Computed values

triclinic In3AsSe6 [P-1, No. 2]; r2SCAN+rVV10 and r2SCAN; electron–LO-phonon coupling constant αe 0.763; electron polaron binding energy Ep 16 meV; electron polaron effective mass 0.33 m0; hole–LO-phonon Fröhlich coupling αh 1.24; Eb (hole polaron) 27 meV; polaron-renormalized hole effective mass 0.85 m0
ferroelectric caesium dihydrogen phosphate; r²SCAN; Cs-projected mean phonon frequency 57 cm^-1; H-projected mean phonon frequency 1584 cm^-1; P-projected mean phonon frequency 625 cm^-1; O-projected mean phonon frequency 480 cm^-1
monoclinic BiCsSiS4 [P2_1/c, No. 14]; r2SCAN+rVV10; specific heat at constant volume at 298 K 0.313 J/g·K
CdZnSe2 [R3m], at 300 K; r2SCAN+rVV10; median mean free path Λ of thermal energy carriers 68 nm; median phonon group velocity (heat-carrying modes) 1.9 km s⁻¹; median τ of heat-carrying phonons 36 ps
monoclinic IrInSe3 [C2/m, No. 12], calculated at 600 K; r²SCAN; median phonon group velocity (heat-carrying modes, minimum-κ direction) 1.1 km s⁻¹; median τ of heat-carrying phonons along the direction of lowest κ 28 ps
Cs4CaMg3F12 [R-3m]; HSE; high-frequency relative permittivity 2.18; refractive index 1.48; n_max − n_min 0.007; normal-incidence reflectance below the band gap 0.037; αe 22.6 Å³ per formula unit
monoclinic AgGaSe2O8 [C2/m, No. 12], mobile holes (h⁺); HSE06 with spin–orbit coupling (remark: The holes are so heavy that they may hop rather than move in bands, which the calculation assumes); thermopower at 900 K for a doping level of 1e+18 cm⁻³ 826 μV/K; thermopower at 900 K for a doping level of 1e+19 cm⁻³ 628 μV/K; thermopower at 900 K for a doping level of 1e+20 cm⁻³ 429 μV/K; thermopower at 900 K for a doping level of 1e+21 cm⁻³ 229 μV/K
monoclinic Ga4SiO8 [C2/m, No. 12], calculated at 300 K; r²SCAN; κ_lat (a axis) 7.6 W/(m K); LTC along the b-axis 16 W/(m K); LTC along the c-axis 9.8 W/(m K)